Simulation summary

La2HfRuO6 (P21/c) by r2SCAN -> volume per atom 13.3 A^3/atom
monoclinic PbBiMn2AlO8 (C2/m) by r2SCAN+U+rVV10 -> net magnetic moment μ 0.00 μ_B/atom
Sm2HfN3 (C2/c), (131) surface by r2SCAN (remark: on (131), N next to Hf, H to Hf, N and Sm) -> ΔE‡_diss(NH3*, r²SCAN) 0.33 eV, r²SCAN transition state energy for dissociative chemisorption of NH3 -0.49 eV
hexagonal hafnium copper boride (Hf18CuB35) (P-6m2), no spin by r2SCAN -> calculated density 11.19 g cm⁻³, cohesive energy 7.23 eV/atom, N(E_F) 0.074 per eV per atom
monoclinic yttrium chromium carbide (Y2Cr2C3) (C2/m), neutral vacant C site, C-rich by r2SCAN -> formation enthalpy 1.42 eV
rhombohedral sodium hexafluoroniobate(V) (R-3) by r2SCAN -> calculated density 2.88 g cm⁻³, energy relative to competing phases -48 meV atom⁻¹, cohesive energy 4.96 eV/atom
trigonal Mg2Al2Ge2O9 (P-3c1) by r2SCAN -> volume per atom 9.3 A^3/atom
bixbyite-type aluminum(III) oxide by PBEsol -> formation energy from the elements -3.06 eV/atom [measured: Al2O3 (phase not stated): formation enthalpy = -390 kcal/mol, or -3.382 eV/atom]